DFT results

We ran r2SCAN on an O atom (neighbours Ga at 2.03 Å (which has 4 O), In at 2.15 Å (6 O), In at 2.29 Å (5 O), In at 2.37 Å (6 O); 2.38 Å from the defect) at an O vacancy (charge +1; the missing O was bonded to 1 In, 1 Ga and 1 Zn; nearest metals Ga at 1.6 Å, Zn at 1.8 Å, In at 2.0 Å, Zn at 3.4 Å and In at 3.4 Å) in amorphous InGaZnO4 (cooled at 3 K/ps) (remark: a learned potential made the glass; this form is never the stable one in HSE06) and found that its s-channel spin population in the atom's projector augmented-wave sphere is 0.014 electrons and its l = 1 projected spin population in the atom's PAW augmentation sphere is 0.098 electrons.

We ran LAK on r2SCAN geometries on an O atom (neighbours Ga at 1.89 Å (which has 4 O), Ga at 1.89 Å (4 O), Ga at 1.90 Å (4 O); 2.45 Å from the defect) at an O vacancy (charge +1; the missing O was bonded to 3 Ga; nearest metals Ga at 1.8 Å, Ga at 2.0 Å, Ga at 2.3 Å, Ga at 3.2 Å and Ga at 3.7 Å) in a-Ga-Zn-O (cation ratio Ga:Zn = 5:1) (remark: a learned potential made the glass; this form is never the stable one in HSE06) and found that its s-channel spin population in the atom's projector augmented-wave sphere is 0.009 electrons and its l = 1 projected spin population in the atom's PAW augmentation sphere is 0.052 electrons.

We ran LAK on r2SCAN geometries on a Ga atom (neighbours O at 1.84, 1.84, 1.86 and 1.89 Å; nearest metal Ga at 3.04 Å; 4.73 Å from the defect) at an O vacancy (charge +1; the missing O was bonded to 2 Ga and 1 Zn; nearest metals Ga at 1.9 Å, Ga at 1.9 Å, Ga at 3.5 Å, Ga at 3.6 Å and Zn at 3.6 Å) in a-Ga-Zn-O (cation ratio Ga:Zn = 1:1) (remark: a learned potential made the glass; the structure isn't a minimum in HSE06; this form is never the stable one in HSE06) and found that its s-channel spin population in the atom's projector augmented-wave sphere is 0.003 electrons, its l = 1 projected spin population in the atom's PAW augmentation sphere is 0.004 electrons and its n$_d$↑ − n$_d$↓ in the atom's PAW sphere is 0.002 electrons.